{"compound": "WSiO5", "space_group": "Cc", "method": "DFT (r2SCAN)", "shear modulus [GPa]": 47, "Young's modulus [GPa]": 114}
{"compound": "orthorhombic MnScSi", "space_group": "Pnma", "method": "DFT (r2SCAN)", "bulk modulus [GPa]": 91}
{"compound": "Ba3La8CuF32", "space_group": "Cm", "method": "DFT (PBEsol)", "formation energy [eV per atom]": -3.9}
{"compound": "ThCu6Si2", "space_group": "P4/mmm", "method": "DFT (r2SCAN)", "formation energy [eV per atom]": -0.3}
{"compound": "monoclinic V16Se15Br", "space_group": "Cm", "method": "DFT (r2SCAN)", "magnetic moment [μB per atom]": 0.0}
{"compound": "TiMn6Ge6", "space_group": "P6/mmm", "system": "(0001) surface", "method": "DFT (r2SCAN)", "adsorption energy of O by r2SCAN [eV]": -0.43, "adsorption energy of N by r2SCAN [eV]": -0.35, "adsorption energy of N less that of O by r2SCAN [eV]": 0.084}
{"compound": "rhombohedral B13C2 (20-25) surface", "method": "DFT (r2SCAN)", "surface energy [J/m²]": 2.9}
{"compound": "orthorhombic Hg3Rb2Se4 (010) surface", "space_group": "Ibam", "method": "r2SCAN+rVV10", "ionization energy [eV]": 5.1}